DFT results

crystal; space group; case; method; remark; vacancy–solute binding energy, positive for attraction [eV]
hexagonal MoP; No. 187; vacancy-assisted Pd migration, on the Mo sublattice, in a pair with one Mo vacancy; optB86b-vdW on r²SCAN geometries; "not checked against measurements; a structure wasn't relaxed in its final electronic state"; 0.20
hexagonal VN; No. 187; vacancy-assisted Zr migration, substituting for V, as a complex with a vacant V site; RPBE on r²SCAN geometries; "not checked against measurements; a structure wasn't relaxed in its final electronic state"; 0.93
Ru2Al3; I4/mmm; Au migration by the vacancy mechanism, starting from Au on Al's site and a vacancy of Al, whose lowest pair has Au moved to Ru's site; RPBE on r²SCAN geometries; "not checked against measurements; the host rearranges differently round the pair and the lone vacancy"; 0.39
cubic Mo3Al; No. 223; vacancy-assisted Mn migration, on the Mo sublattice, in a pair with one Mo vacancy; r²SCAN; not checked against measurements; 0.39
Ni2Al3; P-3m1; Bi migration by the vacancy mechanism, on Al's site, paired with a vacancy of Al; PBEsol on r²SCAN geometries; "not checked against measurements; the host rearranges differently round the pair and the lone vacancy; in the lowest pair an atom of Ni has filled the Al vacancy and left its own site empty"; 1.32
hexagonal Pd2Si; No. 189; vacancy-assisted Be migration, on the Pd sublattice, in a pair with one Pd vacancy; r²SCAN; not checked against measurements; 0.04
hexagonal NbB2; No. 191; vacancy-assisted Cr migration, on the Nb sublattice, in a pair with one Nb vacancy; PBEsol on r²SCAN geometries; not checked against measurements; -0.01
hexagonal NbN; No. 187; vacancy-assisted Rh migration, on the N sublattice, in a pair with one N vacancy; PBEsol on r²SCAN geometries; not checked against measurements; 0.87
cubic OsAl; No. 221; vacancy-assisted Hf migration, on the Al sublattice, in a pair with one Al vacancy; RPBE on r²SCAN geometries; "not checked against measurements; in the lowest pair an atom of Os has filled the Al vacancy and left its own site empty"; 0.17
trigonal Ta2N; No. 162; vacancy-assisted Zr migration, on the Ta sublattice, in a pair with one Ta vacancy; PBEsol on r²SCAN geometries; not checked against measurements; 0.04
cubic CoSi2; No. 225; vacancy-assisted Zn migration, on the Si sublattice, in a pair with one Si vacancy; PBEsol on r²SCAN geometries; "not checked against measurements; a structure wasn't relaxed in its final electronic state"; 0.13
Ti2AlN; P63/mmc; Pd migration by the vacancy mechanism, on Al's site, paired with a vacancy of Al; optB86b-vdW on r²SCAN geometries; not checked against measurements; -0.05